FeTc3 [P63/mmc, no. 194] | DFT (r2SCAN) | formation energy 0.1 eV/atom